Computed values

carbon dioxide-III [Cmce] | MACE-MPA-0+D3(BJ) (machine-learned potential) | ΔE (vs. Pa-3 phase): 5.35 meV per atom
SiO2 [I41/amd] | SevenNet-l3i5+D3(BJ) (machine-learned potential) | ΔE (vs. Pa-3 phase): -260.8 meV per atom